Calculated properties

| formula | symmetry | case | method | remark | result |
|---|---|---|---|---|---|
| gas-phase dissociative electron attachment e⁻ + ScH(NEtMe)2 → Sc(NEtMe)2⁻ + H | - | - | B2GP-PLYP-D3(BJ)//ωB97X-D3(BJ) | not checked against measurements | 0 K thermochemical threshold energy 2.55 eV |
| Ru(Me-amd)2(CO)2 adsorbed on Ru(0001) precovered with 5.0 CH3 per nm² | - | 1.59 nm² cell, Me-amd: N,N'-dimethylacetamidinate | RPBE//rev-vdW-DF2 | the same calculation in rev-vdW-DF2 missed its lab check on clean surfaces; it binds differently on the clean surface | coverage-induced change in adsorption energy from the clean surface (positive if weaker) 2.49 eV |
| bare Ir(111) | - | ordered monolayer of the amine C18H39N (R-NH2 → RNH2*, R = octadecyl), 5.24 molecules per nm², 1 per cell | rev-vdW-DF2 | not checked against measurements; a thicker slab probably binds a little more strongly | average reaction energy per adsorbate (uncoated surface and gas as reference, negative = favourable) -2.37 eV; ΔE_rxn per unit area (vs uncoated surface + gas, negative if exothermic) -12.4 eV/nm² |
| clean Cu(111) | - | surface Cu atom (bonded to 9 Cu, and to N of the adsorbate; level with the adsorbate-free surface's top heavy atom) beside intact adsorbed Co(CO)3(NO), adsorbate coverage of 1.14 per nm² | PBEsol ΔSCF on r²SCAN+rVV10 geometries | its lab check passed, but had no case like this | Cu 2p3/2 core-level binding energy relative to E_F (calibrated against one experimental peak) 932.69 eV; Cu 2p3/2 relative binding energy (substrate line set to zero) -0.12 eV |
| amorphous In-Ga-Zn-O (In:Ga:Zn = 10:1:1) | - | O atom (bonded to 3 In and 1 Zn; 3.02 Å from the defect) at an O vacancy holding two H (charge 0; as two H on metals; the missing O was bonded to 2 Ga and 1 Zn; nearest metals Ga at 1.6 Å, Ga at 2.1 Å, Zn at 2.1 Å, Ga at 3.2 Å and In at 3.5 Å) | r2SCAN meta-GGA | not checked against measurements; a learned potential made the glass; includes a lasting rearrangement of the glass; with the core hole its sign may differ | initial-state O 1s core-level binding energy shift relative to the O average in the defect-free film -0.05 eV; change in the atom's initial-state O 1s binding energy on introducing the defect 0.24 eV |
| clean Rh(111) | - | gain peak (mostly the antisymmetric C-H stretch of CH3 bonded to In) in the infrared difference spectrum (after less before, reacting groups only, field normal to the surface, 20 cm-1 line width) of the step InMe3 → InMe2* + Me*, computational cell 1.0 nm² in area | r²SCAN+rVV10 | such values missed their lab check in r2SCAN+rVV10; the product may have lower forms | harmonic wavenumber 3122 cm^-1 |
| α-Ga2O3 (R-3c) with Ta on 1.56% of the Ga sites (6.5×10²⁰ cm⁻³) | - | periodic array of neutral dopants, at the undoped r2SCAN lattice, site symmetry 1, no spin-orbit coupling | LAK on r²SCAN geometries | the same calculation in HSE06 missed its lab check; another form is close in energy, and other methods may prefer it | calculated bandgap shift upon doping, measured between the host-like band edges 0.043 eV |
| sapphire (aluminum(III) oxide) | - | complex of the H interstitial and Zr incorporated on the Al sublattice (H_i–Zr_Al), charge -2, spin 1, about C3 symmetry, nucleus: Al with 1 H at 1.61 Å and 6 O at 1.88 to 2.15 Å, 3.4 Å from the atom with the most spin | DD-PBE0 on HSE06 geometries | the isotropic part lacks core polarization | ²⁷Al Fermi contact coupling A_iso -5.66 MHz; ²⁷Al dipolar hyperfine coupling b (A_∥ = a_iso + 2b) -0.08 MHz |
| amorphous HfO2 surface at a coverage of 6.7 F atoms per nm² | - | surface Hf atom (bonded to 3 O and 3 F, and to F of the adsorbate; 2.7 Å below the adsorbate-free surface's top heavy atom) beside intact adsorbed XeF2, adsorbate coverage of 0.84 per nm² | HSE06 ΔSCF on r²SCAN+rVV10 geometries | its lab check passed, but had no case like this; one small patch, and a learned potential made the glass; the surface is metastable, as it has a lower form; its calibration, in a metal, may not carry over; at best metastable, as a reacted form is lower; less sure for a transition metal in a compound | Hf 4f7/2 core-level binding energy (CLBE, from the surface's pre-adsorption vacuum level, aligned to one measured peak) 22.76 eV |
| an O vacancy near the interface of HfO2 on Ge(001) | - | 4.4 Å into the amorphous HfO2 from interface 2, the lower (001) face of Ge against HfO2, at a site bonded to 3 Hf | HSE06 hybrid DFT | one site in one model; shallow levels aren't counted; a lower structure may be missing | stable charge q for E_V ≤ E_F ≤ E_C of Ge 2 e |
| fluorinated m-ZrO2(-111), F areal density 18.0 × 10¹⁴ cm⁻² | - | reaction Zr* + THF(g) → Zr(THF)* at a top Zr atom (originally bonded to 6 F; already out on the surface, 6.4 Å from its lattice site), rebuilt surface, 1.33 nm² simulation cell | HSE06-D3(BJ)//r²SCAN+rVV10 | not checked against measurements; includes a rearrangement of the surface; the surface has many rebuilt forms, and lower ones may exist; the surface is metastable, as it has a lower form | reaction energy of the ligand uptake step -1.58 eV |
| beta-trisilicon tetranitride | - | Ir incorporated on the Si sublattice (IrSi), charge -1, spin 1, about Cs symmetry, nucleus: Si with 4 N at 1.66 to 1.73 Å, 3.17 Å from the atom with the most spin | DD-PBE0 on HSE06 geometries | the ground state is unsure | net spin within the atom's Voronoi cell 0.021 electrons |
| amorphous In-Ga-Zn oxide (In:Ga:Zn = 3:2:1) | - | O atom (bonded to 3 In and 1 Zn; 2.61 Å from the defect) at an O vacancy holding one H (charge -1; as H on metal; the missing O was bonded to 2 In and 1 Ga; nearest metals In at 1.9 Å, In at 2.1 Å, Ga at 2.4 Å, Ga at 3.3 Å and Ga at 3.4 Å) | r2SCAN meta-GGA | such values missed their lab check; a learned potential made the glass; it may ionize in a larger cell; metals trap two of the electrons, and in HSE06 such forms are almost never as stable as charge +1 | C_Q (e²qQ/h) of ¹⁷O 1.78 MHz; asymmetry η_Q of the quadrupole coupling tensor 0.46 |
| amorphous In-Ga-Zn-O (In:Ga:Zn = 1:3:2) | - | Ga atom (with a share of the trapped electrons; neighbours O at 1.86, 1.87 and 1.89 Å; nearest metal In at 2.54 Å; 3.36 Å from the defect) at interstitial H (charge -1; as a hydroxyl; nearest metals Ga at 2.4 Å, Ga at 2.7 Å, Ga at 2.7 Å, In at 2.7 Å and In at 2.8 Å) | LAK ΔSCF on r²SCAN geometries | not checked against measurements; a learned potential made the glass; metals trap two of the electrons, and in HSE06 such forms are almost never as stable as charge +1; without the cell's charged background, about 0.2 eV higher per unit of positive charge | Ga 2p core-level binding energy shift relative to the Ga average in the defect-free film -0.37 eV |
| ordered Mg0.5Zn0.5O | Pmc21, orthorhombic | Ni incorporated on the Mg sublattice (NiMg), alloy with an ordered atomic arrangement | r2SCAN meta-GGA | - | number of unpaired electrons (q = +1) 3; number of unpaired electrons (q = 0) 2; local magnetic moment on the Ni atom in charge state +1, within its PAW sphere 1.94 μ_B; local magnetic moment on the Ni atom in charge state 0, within its PAW sphere 1.68 μ_B |
| bare tetragonal SrTiO3(001), TiO2-ended | - | ordered monolayer of the thiol C6H6S (R-SH → RS* + H*, R = phenyl, H* on a surface anion), coverage 2.2 molecules nm⁻², 2 per surface cell | r²SCAN+rVV10 on rev-vdW-DF2 geometries | not checked against measurements | average reaction energy per adsorbate (uncoated surface and gas as reference, negative = favourable) -1.89 eV |
| zinc-blende indium monophosphide | F-43m, cubic | As incorporated on the In sublattice (AsIn), q = +1, S = 1/2, no scattering by free electrons or holes | PBEsol (partly with r²SCAN force constants) + T-matrix and Boltzmann transport | the same calculation in r2SCAN missed its lab check on dopants that give free carriers; the defect's scattering is probably a little low; leaves out scattering by the defect's spin or reorientation; from a small supercell, whose images affect the defect strongly | defect density required to reduce the lattice thermal conductivity by 10% at 300 K 2.5e+18 cm⁻³; defect density required to reduce the lattice thermal conductivity by 50% at 300 K 4.2e+19 cm⁻³ |
| wurtzite aluminium nitride | P63mc, hexagonal | complex of S incorporated on the N sublattice and Li incorporated on the Al sublattice (SN–LiAl), charge +1, spin 1, about Cs symmetry, nucleus: S with 3 Al at 2.22 to 2.25 Å and 1 Li at 2.27 Å, part of the defect, 3.03 Å from the atom with the most spin | PBEsol on HSE06 geometries | - | net spin within the atom's Voronoi cell 0.163 electrons |
| CuBe | Pm-3m, cubic | tensile loading in the [111] direction, uniaxial stress state | r2SCAN meta-GGA | past the first instability in r2SCAN | strain energy at 27.5% tensile strain 329.9 meV/atom; strain energy at 30% tensile strain 366.2 meV/atom |
| decomposition of adsorbed SiH2Cl2 to adsorbed SiH2Cl and adsorbed Cl on silicon-terminated tetragonal WSi2(112) with 8.0 preadsorbed chlorine atoms per square nanometer | - | slab area 1.24 × 10⁻¹⁴ cm² per cell | RPBE//rev-vdW-DF2 | the surface itself rearranges; the layer rearranges into a lower form than its reference; the layer has a lower arrangement that the search missed; the barrier may be too high, as the path starts above the reactants' lowest state; counts from the reactant's rearranged layer; the top may be too high, as its layer is in a higher form than the reactant's; may include a further rebuilding of the surface; the reactant is unbound in this method, so this means little | energy barrier for the surface reaction from the adsorbed initial state 3.13 eV |
| Mo/o-Hf0.5Zr0.5O2/Mo stack in short circuit ((001)-oriented Pca2_1 film, (110)-oriented metal) | - | 8 cation planes thick, ordered alloy, bcc Mo strained to fit the film, abrupt single-domain model, polarization relative to cubic fluorite, Ru replacing the metal in the top electrode's first plane, P pointing toward the top interface | PBEsol on r²SCAN+rVV10 geometries | the same calculation in HSE06 missed its lab check; an electrode reconstructed | Schottky barrier for electrons Φ_Bn (P away from the contact) 1.46 eV; electron Schottky barrier height with polarization pointing toward the interface 2.29 eV; hole Schottky barrier height with polarization pointing away from the interface 2.61 eV; p-type SBH (polarization into the interface) 1.77 eV |
| AlCl3(a) → AlCl2(a) + Cl(a) on Al-terminated Al3Ti(110) predosed to a coverage of 6.4 I atoms/nm² | - | slab area 1.4 × 10⁻¹⁴ cm² per cell | harmonic transition-state theory on RPBE//rev-vdW-DF2 | an adsorbed state may be short-lived; the layer has a lower arrangement that the search missed; the saddle has no imaginary mode on a rigid slab; getting through the layer probably has a higher barrier; the saddle is mainly another motion than the bond's breaking; may be too fast, as any rise to the separated fragments isn't counted | log10(k_f/s⁻¹) at 200 °C -15.6; log10(k_f/s⁻¹) at 300 °C -10.8; log10(k_f/s⁻¹) at 400 °C -7.5 |
| α-cristobalite SiO2(101) with 4.9 single silanols per nm² | - | reaction Y-O-H* + InMe3 → Y-O-InMe2* + CH4 (next cycle's ligand exchange; following O-H* + YCp3 → O-Y(C5H5)2* + CpH and then O-Y(C5H5)2* + H2O → O-Y(C5H5)(OH)* + CpH and then O-Y(C5H5)(OH)* + H2O → O-Y(OH)2* + CpH; the grafted Y is bonded to three O and one OH of the surface), 1.63 nm² cell | transition-state theory on rev-vdW-DF2//r²SCAN+rVV10 | r2SCAN+rVV10 missed its lab check on barriers; a surface group had already gained or lost an atom, unlike in the equation; the reference surface relaxed to a lower form; the starting fragment isn't quite the equation's | log10 of the reaction rate per free site (s⁻¹) from the gas phase at 1 Torr and 100 °C -1.1; log10 of the reaction rate per free site (s⁻¹) from the gas phase at 1 Torr and 200 °C -1.0; log10 of the reaction rate per free site (s⁻¹) from the gas phase at 1 Torr and 300 °C -0.9; log10 of the reaction rate per free site (s⁻¹) from the gas phase at 1 Torr and 400 °C -0.8; log10 surface reaction rate constant (s⁻¹, from the adsorbed state, 100 °C) -1.0; log10 surface reaction rate constant (s⁻¹, from the adsorbed state, 200 °C) 2.0 |
| α-quartz germanium(IV) oxide | P3121, trigonal | complex of Y incorporated on the Ge sublattice and Si incorporated on the Ge sublattice (YGe–SiGe), charge -1, C1 symmetry, local vibrational mode: the 6th highest of 7, in a phonon gap | r2SCAN meta-GGA | the structure may be metastable in r2SCAN | fraction of the mode's kinetic energy localized on the defect's Si atom 0.25; proportion of the vibrational mode's kinetic energy carried by an O neighbour 1.64 Å away from the Si of the defect (greater share of 2 such neighbours) 0.21; modal KE fraction (O neighbour, 1.65 Å from defect Si) 0.17; kinetic energy distribution (KED) fraction for the more weakly contributing of 2 O atoms located 1.64 Å from the defect Si 0.11; modal KE fraction (O neighbour, 1.58 Å from defect Si) 0.05; kinetic energy distribution (KED) fraction for one yttrium atom in the vicinity of the defect 0.04 |